crystal, space group, method, vibrational frequency with the highest IR intensity [1/cm], integrated IR intensity (strongest peak) [km/mol], total IR intensity [km/mol], largest ωLO among the polar modes [1/cm]
1:2 ordered perovskite barium nickel niobate, -, r2SCAN+U and HSE06, 214, 5995, 19052, 787
lanthanum indate (LaInO3), P63cm, r2SCAN, 277, 2151, 3732, 633
BiMoO4, Pnc2, r2SCAN+U and HSE06, 550, 1833, 10043, 795
AsPO5, C2/c, r2SCAN, 1045, 1474, 6282, 1203
CsCrV2O7, P2/c, r2SCAN+U and HSE06, 473, 1905, 9167, 1037
Fe2Pd(P2O7)2, P21/c, r2SCAN+U and HSE06, 1134, 3789, 21516, 1311
RbNdO2, R-3m, r2SCAN, 210, 2127, 2739, 483
Sr2CdTeO6, P21/c, r2SCAN, 388, 874, 6341, 716
CsAg(NO3)2, C2/m, r2SCAN, 1390, 1409, 3974, 1516
KHo2CuSe4, Cmcm, r2SCAN+rVV10 and r2SCAN, 164, 300, 1649, 221
Ba2IrTaO6, Fm-3m, r2SCAN, 550, 7153, 12233, 712
LiNbO3-type FeScO3, R3c, r2SCAN+U and HSE06, 415, 1509, 5708, 713